First-principles data

At the DD-PBE0 on HSE06 geometries level, a complex of a Fe interstitial and an Al substitutional in silicon (charge +1, spin 2, about Cs symmetry, nucleus: Fe with 1 Al at 2.45 Å and 9 Si at 2.47 to 2.90 Å, part of the defect and with the most spin) shows a spin density integrated over the atom's Voronoi cell of 2.769 electrons.
According to PBEsol on HSE06 geometries, a Hf monovacancy in ferroelectric orthorhombic hafnia (charge -3, spin 1/2, about C1 symmetry, nucleus: Hf with 7 O at 2.00 to 2.31 Å, 4.15 Å from the atom with the most spin) (remark: this charge is never the stable one; the electron may be partly the host's own) has a spin density integrated over the atom's Voronoi cell of 0.008 electrons.
At the HSE06 level, a complex of a H interstitial and P incorporated on the Si sublattice in zinc blende SiGe (F-43m, no. 216) (an ordered alloy, charge +1, spin 1/2, about C3v symmetry, nucleus: Ge with 4 Si at 2.39 to 2.40 Å, 8.27 Å from the atom with the most spin, mean of 3 alike) (remark: this charge is never the stable one) shows a spin density integrated over the atom's Voronoi cell of 0.007 electrons, a s-projected spin magnetization within the atom's PAW sphere of 0.002 electrons and a p contribution to the site's PAW-sphere spin magnetisation of 0.002 electrons.
According to DD-PBE0 on HSE06 geometries, O on C's site next to interstitial F in 4H-SiC (P63mc) (4H polytype, charge 0, spin 1/2, on the quasi-cubic site of C, about Cs symmetry, nucleus: Si with 4 C at 1.87 to 1.89 Å, 2.73 Å from the atom with the most spin, mean of 2 alike) has a spin density integrated over the atom's Voronoi cell of 0.056 electrons.
According to r²SCAN on HSE06 geometries, a complex of a H interstitial and C incorporated on the Si sublattice in beta-silicon nitride (charge 0, spin 1/2, about Cs symmetry, nucleus: Si with 4 N at 1.73 Å, 4.87 Å from the atom with the most spin, mean of 2 alike) (remark: this charge is never the stable one) has a spin density integrated over the atom's Voronoi cell of 0.001 electrons.
According to r²SCAN on HSE06 geometries, a complex of N incorporated on the O sublattice and C incorporated on the O sublattice in alpha-aluminum oxide (R-3c, no. 167) (charge +1, spin 1, about C1 symmetry, nucleus: Al with 5 O at 1.86 to 1.99 Å and 1 C at 2.02 Å, 2.02 Å from the atom with the most spin) (remark: the ground state is unsure) has a spin density integrated over the atom's Voronoi cell of 0.073 electrons.
At the PBEsol on HSE06 geometries level, F on O's site next to a vacancy of Si in Si2N2O (Cmc21) (charge -2, spin 1/2, about C1 symmetry, nucleus: F with 1 Si at 1.58 Å, part of the defect, 3.0 Å from the atom with the most spin) shows a spin density integrated over the atom's Voronoi cell of 0.001 electrons.
According to HSE06, a vacancy of O next to a vacancy of O in cubic Y2O3 (Ia-3) (charge +1, spin 1/2, about C2 symmetry, nucleus: Y with 5 O at 2.22 to 2.32 Å, 4.19 Å from the atom with the most spin, mean of 2 alike) has a spin density integrated over the atom's Voronoi cell of 0.112 electrons, a s-projected spin magnetization within the atom's PAW sphere of 0.008 electrons, a p contribution to the site's PAW-sphere spin magnetisation of 0.016 electrons, an integrated d spin density inside the atomic PAW sphere of 0.037 electrons and a f-projected spin magnetization within the atom's PAW sphere of 0.001 electrons.
According to r²SCAN on HSE06 geometries, a vacancy of C next to a vacancy of C in C (Fd-3m) (charge 0, spin 1, about C2 symmetry, nucleus: C with 3 C at 1.49 to 1.51 Å, 2.73 Å from the atom with the most spin, mean of 2 alike) (remark: the ground state is unsure; may be spin-contaminated) has a spin density integrated over the atom's Voronoi cell of 0.527 electrons.
At the HSE06 level, Mn on Zn's site in wurtzite ZnO (P63mc) (charge +2, spin 3/2, about Cs symmetry, nucleus: Mn with 4 O at 1.77 to 1.82 Å, part of the defect and with the most spin) shows a spin density integrated over the atom's Voronoi cell of 2.870 electrons, a s-projected spin magnetization within the atom's PAW sphere of 0.016 electrons, a p contribution to the site's PAW-sphere spin magnetisation of 0.024 electrons and an integrated d spin density inside the atomic PAW sphere of 2.809 electrons.
According to HSE06, P on Si's site next to interstitial F in alpha-quartz SiO2 (P3221) (charge +1, spin 1/2, about C1 symmetry, nucleus: F with 1 Si at 1.64 Å, part of the defect, 3.49 Å from the atom with the most spin) (remark: HSE06, which gave the structure, may spread the hole too far) has a spin density integrated over the atom's Voronoi cell of 0.006 electrons and a p contribution to the site's PAW-sphere spin magnetisation of 0.006 electrons.
At the DD-PBE0 on HSE06 geometries level, a complex of a H interstitial and an As monovacancy in gallium arsenide (charge -1, spin 1/2, about C1 symmetry, nucleus: Ga with 4 As at 2.45 to 2.46 Å, 4.14 Å from the atom with the most spin) (remark: this charge is never the stable one) shows a spin density integrated over the atom's Voronoi cell of 0.028 electrons.
At the r²SCAN on HSE06 geometries level, Y incorporated on the Ti sublattice in anatase titanium dioxide (charge +1, spin 1, about D2d symmetry, nucleus: O with 3 Ti at 1.92 to 1.99 Å, 2.68 Å from the atom with the most spin, mean of 8 alike) (remark: a lower, rearranged state exists) shows a spin density integrated over the atom's Voronoi cell of 0.046 electrons.
According to HSE06, a complex of a Sn monovacancy and an O monovacancy in rutile tin dioxide (charge -1, spin 1/2, about C1 symmetry, nucleus: Sn with 6 O at 2.02 to 2.08 Å, 3.93 Å from the atom with the most spin) has a spin density integrated over the atom's Voronoi cell of 0.000 electrons.